Calculated properties

Co2NiPt3 in C2/m was studied in DFT (PBEsol), where its V/N equals 13.0 Å³/atom.
IrRu4 in P-3m1 (uniaxial [0001] strain of -1%) was studied in CHGNet 0.3.0 (machine-learned potential), where its V/N equals 14.0 Å³/atom.
Within DFT-LDA, Al2NiRu in P4mm is found to have a V/N of 12.2 Å³/atom.
FeCo3PtNi3 in Pmm2 (-2.4% uniaxial strain along [010]) was studied in MACE-MPA-0 (machine-learned potential), where its V/N equals 11.7 Å³/atom.